When the band of the Hf-N stretch of N bonded to two C and Hf (mixed with the rock of CH3 bonded to C; skeletal bend at N bonded to two C and Hf; 2 modes per cell) at the reacting site after the step Hf(NEtMe)4 → Hf(NEtMe)3* + NEtMe* on bare Si(100), with buckled dimers (p(2×2)) (1.2 nm² cell) is calculated with r2SCAN+rVV10 (remark: the product may have lower forms), the harmonic wavenumber of the band's lowest mode is 576 cm-1 and the harmonic wavenumber of the band's highest mode is 584 cm-1.
When the band of the O-H stretch of OH bonded to Si (2 modes per cell) at the reacting site before the step O-H* + Si2Cl6 → O-Si(SiCl3)Cl2* + HCl (SiCl3 = trichlorosilyl) on a-SiO2 terminated by OH at an areal density of 4.1 nm⁻² (A_cell = 1.5 nm²) is calculated with r2SCAN+rVV10 (remark: such values missed their lab check in r2SCAN+rVV10; one small patch, and a learned potential made the glass), the harmonic wavenumber of the band's lowest mode is 3831 cm-1, the harmonic wavenumber of the band's highest mode is 3861 cm-1, the harmonic wavenumber (as seen by a field normal to the surface) is 3859 cm-1 and the harmonic wavenumber (as seen by a field parallel to the surface) is 3835 cm-1.